When hexagonal Mg₄As₂Se [P6̄m2] is calculated with DFT-PBEsol, the heat of formation is -0.58 eV atom⁻¹.